Simulation summary

Within r2SCAN+rVV10, a surface Ru atom (bonded to O and 9 Ru, and to 2 C and Ru of the adsorbate; 1.0 Å below the adsorbate-free surface's top heavy atom; one of 3 alike) beside intact adsorbed tricarbonyl(2,3-dimethylbutadiene)ruthenium on 0.25 ML O(hcp)/Ru(0001)-(2×2) (at a coverage of 0.99/nm²) (remark: at best metastable, as a reacted form is lower) is found to have a Ru-O bond distance of 2.04 Å, a smallest bonded Ru–Ru distance of 2.69 Å, an upper end of the Ru–Ru bond-length range of 2.81 Å, a length of the shortest ruthenium–carbon bond to the adsorbate of 2.22 Å, a longest Ru–C bond length to the adsorbate of 2.27 Å and a Ru–Ru bond length to the adsorbate of 2.72 Å.

The reaction B-O + HF → B-F + H-O of one molecule with one B-O bond in BPSG with an atomic ratio B:P:Si = 3:2:14 (modeled as Si28B6P4O75) (at a representative 1.35 Å B–O bond, attacked B coordinated by 3 O, leaving O by 1 B and 1 Si, B–O–Si angle 142°) was studied in r2SCAN+rVV10 (remark: the glass is a bond-switching model), where its zero-point shift in the energy of the molecular precursor state at the bond (free gas and empty glass as reference) equals 0.07 eV and its ZPE(products) − ZPE(free reactant molecule) − ZPE(empty glass) equals 0.09 eV.

the PtSi(010)/F/PtSi(010) sandwich (MnP-type PtSi, 7.5 F atoms per nm²) (listed in order from bottom to top, close-packed rows aligned in plane) was studied in PBEsol+SOC + Landauer transport (remark: the same calculation in r2SCAN missed its lab check on sharp joins of pure metals; an idealized interface), where its areal resistance equals 4.14 fΩ m², its mean reflection coefficient for electrons equals 62.6 % and its specific Landauer conductance (per unit area) equals 0.1510 ×10¹⁵ S/m².

Within optB88-vdW//r2SCAN+rVV10, the reaction HfCl4 → HfCl3* + Cl* at a full inhibitor layer of p-toluidine (bound by toluidine → C7H8N* + ½ H2; 2.0 per nm²) on clean (110) surface of tungsten (1.48 nm² surface unit cell) (remark: not checked against measurements; an unconfirmed saddle) is found to have an E_TS relative to the separated reactants of -0.19 eV, an energy barrier with respect to the adsorbed state of 1.13 eV and a change in transition-state energy due to the inhibitor (inhibited − uninhibited, most favorable site on each) of 2.26 eV.

A C atom (in CH3; bonded to 3 H, and to Si of the surface) of reacted InMe3 (split into C2H6In (on O) and CH3 (on Si)) on surface of dried amorphous SiO2, with exposed Si atoms under strain and 1.4 free OH per square nanometre (at a coverage of 0.69/nm²) was studied in HSE06 ΔSCF on r2SCAN+rVV10 geometries (remark: not checked against measurements; one small patch, and a learned potential made the glass; the surface is metastable, as it has a lower form; other products may be lower), where its C 1s core-electron binding energy shift (ΔCEBE) from C attached to 3 H and one In in gaseous Me3In equals 1.29 eV.

polar orthorhombic (Pca21) Hf0.5Zr0.5O2 with Ba on 3.12% of the cation sites and compensating vacancies on 1.56% of the O sites ((111) film at -2% biaxial strain, one quasi-random Zr16Hf15BaO63 cell, single domain, axis 1 the long one and 3 along the polarization as counted from fluorite) was studied in DFT-r2SCAN (remark: not checked against measurements), where its elastic stiffness coefficient c44 (Voigt notation) equals 90 GPa, its elastic stiffness coefficient c55 (Voigt notation) equals 90 GPa and its elastic stiffness coefficient c66 (Voigt notation) equals 123 GPa.

Within HSE06 on r2SCAN geometries, a Ga atom (neighbours O at 1.88, 1.89, 1.95, 1.99 and 2.00 Å; nearest metal Ga at 3.11 Å; 5.58 Å from the defect) at an O vacancy holding one H (charge 0; as H on metal; the missing O was bonded to 2 Ga and 1 Zn; nearest metals Zn at 1.9 Å, Ga at 1.9 Å, Ga at 2.3 Å, Zn at 3.3 Å and Ga at 3.3 Å) in amorphous Ga-Zn oxide (Ga:Zn = 1:1) (remark: not checked against measurements; a learned potential made the glass; this method's Ga and In couplings were 30 to 70% too small in two measured radicals; the isotropic part lacks core polarization; this form is never the stable one in HSE06) is found to have a ⁶⁹Ga isotropic hyperfine coupling constant of -15.8 MHz, a ⁶⁹Ga hyperfine tensor eigenvalue closest to zero of -15.4 MHz, an intermediate-magnitude principal value of the ⁶⁹Ga hyperfine tensor of -15.9 MHz and a principal ⁶⁹Ga hyperfine coupling constant of largest magnitude of -16.1 MHz.

An O atom (bonded to 2 Al at 1.75 Å and 1 In at 2.15 Å; 1.3 Å into the amorphous Al2O3 from the interface) in a stack of Al2O3-covered, cation-terminated In0.5Ga0.5As(001) was studied in DFT-HSE06 (remark: one small model of the interface; the alloy is an ordered stand-in), where its q_O (IAO, ground state) equals -0.90 e.

A Ga atom (bonded to 4 O; 2.27 Å from the defect) at an O vacancy (charge +2; the missing O was bonded to 3 Ga; nearest metals Ga at 2.3 Å, Ga at 2.3 Å, Ga at 2.6 Å, Ga at 2.8 Å and Ga at 3.5 Å) in a-GaZnO (Ga:Zn = 5:1) was studied in LAK on r2SCAN geometries (remark: such values missed their lab check; a learned potential made the glass), where its nuclear quadrupole coupling constant C_Q of ⁷¹Ga equals 40.0 MHz.

A Ga atom (neighbours O at 1.88, 1.88, 1.89, 1.94 and 2.20 Å; nearest metal Ga at 3.05 Å; 3.13 Å from the defect) at interstitial H (charge +1; as a hydroxyl; nearest metals Ga at 2.3 Å, Ga at 2.4 Å, Ga at 2.5 Å, Ga at 2.7 Å and Ga at 3.1 Å) in Ga2O3 with an amorphous structure was studied in LAK on r2SCAN geometries (remark: such values missed their lab check; a learned potential made the glass), where its nuclear quadrupole coupling constant C_Q of ⁷¹Ga equals -20.9 MHz and its EFG tensor asymmetry equals 0.75.

Within HISS, H interstitial close to the Si(110)/SiO2 interface (d = 1.5 Å into Si from interface 1, 2-fold Si coordination for q = +1, 1-fold for q = -1) (remark: one site in one model; its depth differs with its charge; the same calculation in HSE06 missed its lab check) is found to have an ε(+1/-1) − E_VBM, Si of 1.29 eV.

Within DFT-r2SCAN, an In atom (bonded to 6 O; 3.21 Å from the defect) at interstitial H (charge -1; as H on metal; nearest metals In at 1.9 Å, In at 2.0 Å, In at 3.2 Å, In at 3.4 Å and In at 3.5 Å) in a-InGaO (In:Ga = 3:1) (remark: not checked against measurements; a learned potential made the glass; usually not the lowest form at this charge; without the cell's charged background, about 0.2 eV higher per unit of positive charge; with the core hole its sign may differ) is found to have an initial-state ΔBE(In 1s) vs. the In mean in the defect-free film of 0.15 eV and an initial-state indium 1s core-electron binding energy minus that of the same atom without the defect of -0.01 eV.

AlH(CH3) on Al-terminated Al3Ti(110) was studied in rev-vdW-DF2 (remark: this method missed its lab check), where its energy of formation from Al(s) and CH4(g) equals -0.17 eV.

A vacancy of Al next to a vacancy of O in θ-Al2O3 in C2/m (charge +1, spin 1, on the Al site with 4 O at a mean 1.77 Å and the O site with 3 Al at a mean 1.83 Å, about C1 symmetry, nucleus: O with 2 Al at 1.89 to 1.90 Å, with the most spin) was studied in PBEsol on HSE06 geometries, where its isotropic ¹⁷O HFCC equals -14.7 MHz, its anisotropic part b of the ¹⁷O hyperfine interaction (A∥ = a_iso + 2b) equals -55.1 MHz, its oxygen-17 quadrupole coupling constant (QCC) equals -12.4 MHz and its Voronoi spin population of the atom equals 0.763 electrons.

Within transition-state theory on r2SCAN+rVV10, the reaction Al (adatom) + Ge (top layer) → Al (top layer) + Ge (adatom) (an adatom's exchange into the top layer) on clean Si(001)-2×1, with its top layer of Ge (2.36 nm² cell) (remark: not checked against measurements) is found to have a lg(k/s⁻¹) at 400 °C of 8.1, a lg(k/s⁻¹) at 600 °C of 9.2, a lg(k/s⁻¹) at 800 °C of 9.9 and a lg(k/s⁻¹) at 1000 °C of 10.4.

An ordered alloy with Sb on 1 of 4 As sites in GaAs in F-43m (neutral Ga4As3Sb cell of symmetry P-43m) was studied in DFT-PBEsol, where its lattice constant a_avg expressed for the parent unit cell equals 5.778 Å.

Within DFT-r2SCAN, a Re dopant on a Ga site in gallium nitride (GaN) (minimum-energy configuration at every charge state) (remark: not checked against measurements) is found to have a lowest principal value of the elastic dipole tensor for q = +2, E_F = E_VBM (positive = expansive) of 2.0 eV, an elastic dipole P_mid (intermediate eigenvalue, positive for outward expansion of the crystal), charge +2, E_F = VBM of 10.2 eV and a maximum eigenvalue of the elastic dipole tensor P_ij for q = +2 and E_F = E_VBM (positive = expansive) of 10.2 eV.

Within r2SCAN on rescaled PBEsol geometries, a freestanding (110) thin film (t = 1.2 nm) of cobalt aluminide (CoAl) in Pm-3m (6 atomic planes, ordered array of 8.9 O adatoms per nm² on the upper surface, at 300 K, current flow in the [1-10] direction) (remark: not checked against measurements) is found to have a Sharvin conductance per unit width with E_F shifted by -0.2 eV of 5.48 G₀/nm, a Sharvin conductance per unit width with E_F shifted by -0.1 eV of 5.14 G₀/nm, a Sharvin conductance per unit width with E_F shifted by +0.1 eV of 4.22 G₀/nm and a Sharvin conductance per unit width with E_F shifted by +0.2 eV of 4.34 G₀/nm.

Within ωB97M-V/SMD//B3LYP-D4, the aqueous oxidation of the Si-Si bond of Si(SiH3)(SnH3)(OH)-SiH3 (a cluster model of SiGeSn) by HO2⁻ (3 additional explicit water molecules, 1 M etchant, stepwise oxidation) (remark: this method missed its lab check) is found to have an E_el(reactant complex) − E_el(separated reactants) of -74.3 kJ mol⁻¹, a ΔE‡_el (separated reactants → TS1, Si-O bond formation) of -38.5 kJ mol⁻¹, an electronic energy of the intermediate relative to the separated reactants (with the bond whole) of -60.3 kJ/mol, an electronic energy of the second transition state relative to the separated reactants (Si-O forms, Si-Si breaks, O-O breaks and 3 H transfers) of -24.1 kJ/mol and an electronic energy of the post-reaction complex with respect to the separated reactants of -591.1 kJ mol⁻¹.

Within ωB97M-V//ωB97X-D3(BJ), the gas-phase dissociation B(NMe2)⁺ → B + NMe2⁺ (remark: not checked against measurements; a ground state's spin is unsure; the ion is taken intact, though it has a lower isomer) is found to have a ΔE_diss(0 K) of 5.64 eV.

A C atom (bonded to 2 O and C) of intact adsorbed EtCOOH on OH-terminated m-HfO2(-111) (terminal OH: 2.3 nm⁻², bridging OH: 2.3 nm⁻²) (at a coverage of 0.76/nm²) was studied in HSE06 ΔSCF on r2SCAN+rVV10 geometries (remark: not checked against measurements; at best metastable, as a reacted form is lower; less sure, as electrons probably drifted into a level that the hole pulls down), where its core-level C 1s binding-energy shift (relative to C bonded to 2 O and C in gaseous EtCOOH) equals -0.68 eV.

Within LAK + Boltzmann transport with a constant mean free path, CaCu2Si2 in I4/mmm (relaxed using the r2SCAN functional) (remark: not checked against measurements) is found to have a transverse ordinary magnetoresistance Δρ/ρ_0 (three-axis mean, B × mean free path = 100 T·nm) of 0.47 %, a transverse ordinary magnetoresistance Δρ/ρ_0 (three-axis mean, B × mean free path = 1000 T·nm) of 19 %, an orbital LMR at B × MFP = 100 T nm (mean of three axes) of 0.19 % and an orbital LMR at B × MFP = 1000 T nm (mean of three axes) of 9.1 %.

The band of the torsion of SiH bonded to Ge (mixed with the bend of H bonded to two Si; one mode per cell) at the reacting site after the step SiH3* → SiH* + H2(g) (at two bonded surface atoms (Ge-SiH3 and Ge-H)) on otherwise H-saturated Si(110) surface (1.3 nm² supercell) was studied in rev-vdW-DF2 (remark: not checked against measurements; the product may have lower forms), where its integrated IR absorption intensity per cell, polarised along the surface normal equals 2.3 km/mol.

Within HSE06 on r2SCAN geometries, an O atom (bonded to 3 In and 1 Ga at 1.96 to 2.42 Å) in a-InGaO (In:Ga = 2:1) (quenched sample no. 2, free of defects) (remark: such values missed their lab check; a learned potential made the glass) is found to have a ¹⁷O NMR quadrupolar coupling parameter C_Q of 3.76 MHz.

Gd on Si's site in 3C-SiC in F-43m (charge -1, no free-carrier scattering, 1e20 defects/cm³, 300 K, relaxation-time approximation) was studied in r2SCAN + T-matrix and Boltzmann transport (remark: this method missed its lab check on dopants that give free carriers; the defect's scattering is probably a little low), where its phonon frequency f_50 at 50% of the accumulated κ_ph equals 5.6 THz and its Λ_ph at 50% cumulative κ_ph equals 100 nm.

Within HSE06 on r2SCAN geometries, an O atom (neighbours Zn at 1.93 Å (which has 4 O), In at 2.05 Å (4 O), In at 2.21 Å (5 O), In at 2.59 Å (5 O); 3.42 Å from the defect) at an O vacancy holding one H (charge +1; as H on metal; the missing O was bonded to 2 In and 1 Ga; nearest metals In at 2.1 Å, In at 2.2 Å, Ga at 2.9 Å, Zn at 3.8 Å and Zn at 4.1 Å) in low-density amorphous structure of InGaZnO4 at 5.53 grams per cubic centimetre (remark: such values missed their lab check; a learned potential made the glass) is found to have a ¹⁷O NMR quadrupolar coupling parameter C_Q of 4.24 MHz and an EFG tensor asymmetry of 0.19.

Within harmonic transition-state theory on r2SCAN+rVV10//rev-vdW-DF2, SiI(ads) → I(ads) + Si(ads) on Mo(110) with 16.9 Si atoms per nm² preadsorbed (1.12 nm² surface supercell) (remark: the same calculation in rev-vdW-DF2 missed its lab check on clean surfaces' barriers; the barrier may be too high, as the path starts above the reactants' lowest state; the saddle has no imaginary mode on a rigid slab) is found to have a lg(k_rev/s⁻¹) at 300 °C, site-normalised, unit coverages of 10.1.

an As_2O≡Ga• centre near the interface of Al2O3 on Ga-terminated GaAs(001) (0.8 Å into the GaAs from interface 1, the upper cation-terminated (001) face of GaAs against Al2O3, total charge +1, reaction: Ga-H + H in a bond of the channel → bare Ga + H2) was studied in DFT-r2SCAN (remark: one path at one site in one model; the bonds that change differ from those named; the reactants have a lower arrangement; not checked against measurements), where its forward barrier height equals 0.86 eV and its energy of reaction (final minus initial state) equals -0.16 eV.

HfBr4 on mixed F/NH-terminated β-Si3N4(0001), 6.0 F and 6.0 NH per nm² (molecularly adsorbed at 0.67 per nm²) was studied in rev-vdW-DF2//r2SCAN+rVV10 (remark: not checked against measurements), where its energy of adsorption, negative when adsorption is favorable equals -0.46 eV.

Within B2GP-PLYP-D3(BJ)//ωB97X-D3(BJ), electron-induced dipolar dissociation (DD) of an isolated InS molecule into In⁺ and S⁻ (remark: not checked against measurements) is found to have a 0 K thermochemical threshold energy of 6.77 eV.

Within r2SCAN-D4//ωB97X-D3(BJ), the gas-phase silylation Rh(C2H4)2(acac) + SiH4 → Rh(C2H4)2(SiH3) + Hacac (Hacac: acetylacetone (enol), acac: acetylacetonate) (remark: not checked against measurements) is found to have a relative enthalpy ΔH of the singlet TS in step 2 of 2 at 298 K (separated reactants as zero) of 89.8 kJ mol⁻¹.

Within ωB97M-V//ωB97X-D3(BJ), the gas-phase dissociative electron attachment e⁻ + ZrCl4(NHMe2) → ZrCl3(NHMe2) + Cl⁻ (remark: not checked against measurements) is found to have a 0 K thermochemical threshold energy of 1.10 eV.